Calculated properties

compound, space group, case, theory, computed band gap [eV], experiment
titanium germanide Ti6Ge5, Ibam, -, r2SCAN, 0.00, -
V3Sn, Cmcm, no spin, r2SCAN, 0.00, "V3Sn (A15, Pm-3n): band gap 0 eV (a metal, no gap)"
calcium tin fluoride CaSnF4, P4/mmm, -, G0W0 with spin-orbit coupling, 5.85, -
LiGeTe2, P-1, -, r2SCAN, 0.69, -